{"compound": "cubic Ta3NbCo8Ga4", "space_group": "Pm-3m", "system": "spins ferromagnetic", "method": "DFT-PBEsol", "volume [Å³/atom]": 12.7}